compound, symmetry, case, theory, remark, formation energy with Fermi level at valence band top (charge +4) [eV], formation energy with Fermi level at valence band top (charge +3) [eV], formation energy with Fermi level at valence band top (charge +2) [eV], formation energy with Fermi level at valence band top (charge 0) [eV], formation energy with Fermi level at valence band top (charge -1) [eV], formation energy with Fermi level at valence band top (charge -2) [eV]
ordered Mg0.5Hg0.25Cd0.25Se, I-42m, "point defect V_Mg, in the growth environment that most promotes this defect", r2SCAN+rVV10 with HSE06 band edges, further charges may be stable, 1.43, 1.14, 1.13, 2.19, 2.74, 3.89